Simulation summary

[DFT (r2SCAN)] Na2TeO3 in P2_1/c: energy separation between the two highest valence bands = 0.17 eV
[DFT (r2SCAN)] AgSbF6 in P-31c: energy separation between the two highest valence bands = 0.00 eV
[r²SCAN+rVV10] Rb2Mg5As4 in Cmcm: energy separation between the two highest valence bands = 0.00 eV
[DFT (r2SCAN)] ZnYPO in R-3m: energy separation between the two highest valence bands = 0.00 eV
[r²SCAN+rVV10] C13H15ClO7 in P1: energy separation between the two highest valence bands = 1.06 eV
[DFT (r2SCAN)] Sn2Ag3Si3P6 in I-43m: energy separation between the two highest valence bands = 1.16 eV
[r²SCAN+rVV10] C6H4N4O2Zn in P2_12_12_1: energy separation between the two highest valence bands = 0.00 eV
[DFT (r2SCAN)] SnAgYS3 in Pnma: energy separation between the two highest valence bands = 0.00 eV
[r²SCAN+rVV10] ScPm2Rb3Te6 in C2/m: energy separation between the two highest valence bands = 0.00 eV
[r²SCAN+rVV10] K2TlAsCl6 in R3: energy separation between the two highest valence bands = 1.68 eV
[r²SCAN+rVV10] SrCs6Cl8 in R-3: energy separation between the two highest valence bands = 0.00 eV
[DFT (r2SCAN)] PdFr4Si2O7 in P-1: energy separation between the two highest valence bands = 0.12 eV
[DFT (r2SCAN)] Ac2O2S in P-3m1: energy separation between the two highest valence bands = 0.00 eV
[r²SCAN+rVV10] tetragonal Rb2TeBr6 in I4/m: energy separation between the two highest valence bands = 0.52 eV
[r²SCAN+rVV10] SrRbAsS4 in P2_1/m: energy separation between the two highest valence bands = 0.07 eV
[DFT (r2SCAN)] V2Ba5O4S8 in Cmce: energy separation between the two highest valence bands = 0.00 eV
[r²SCAN+rVV10] GaTeSe2 in P1: energy separation between the two highest valence bands = 1.03 eV
[r²SCAN+rVV10] Y2PbI2 in P-3m1: energy separation between the two highest valence bands = 0.00 eV
[DFT (r2SCAN)] ZrBa4N4 in P-1: energy separation between the two highest valence bands = 0.17 eV
[r²SCAN+rVV10] InLiCs2Cl6 in R-3m: energy separation between the two highest valence bands = 0.01 eV
[r²SCAN+U+rVV10] VNICl3 in P-1: energy separation between the two highest valence bands = 0.04 eV
[DFT (r2SCAN)] Nowotny chimney-ladder Tc4Si7: energy separation between the two highest valence bands = 0.00 eV
[r²SCAN+rVV10] InNa3Cl6 in P-31c: energy separation between the two highest valence bands = 0.00 eV
[r²SCAN+rVV10] Au6Rb3CsS5 in P31m: energy separation between the two highest valence bands = 0.00 eV
[r²SCAN+rVV10] Ca2TeAt2 in P-3m1: energy separation between the two highest valence bands = 0.00 eV
[r²SCAN+rVV10] C2H6N8O3 in P-1: energy separation between the two highest valence bands = 0.40 eV
[r²SCAN+rVV10] C35H27N3O2 in C2: energy separation between the two highest valence bands = 0.01 eV
[r²SCAN+rVV10] Rb2TlGe2Cl7 in C2/m: energy separation between the two highest valence bands = 0.45 eV
[DFT (r2SCAN)] Mg3As2O8 in I-4: energy separation between the two highest valence bands = 0.00 eV
[r²SCAN+rVV10] BiAgKCl5 in C2/c: energy separation between the two highest valence bands = 0.02 eV
[r²SCAN+rVV10] C13H12O4 in P2_1: energy separation between the two highest valence bands = 0.00 eV
[r²SCAN+rVV10] C9H9Cl2NO in P-1: energy separation between the two highest valence bands = 0.00 eV